Compound, Symmetry, Theory, Result
Ca2YCu9, "P6_3/mmc, no. 194", r²SCAN, real part of the relative permittivity at 633 nm -9.0; absorptive part ε2 of the complex permittivity for 633 nm light 9.5
C28H22Cl2CuN6O2S2, "P-1, no. 2", r²SCAN+rVV10, minimum Cu–Cl interatomic distance 2.28 Å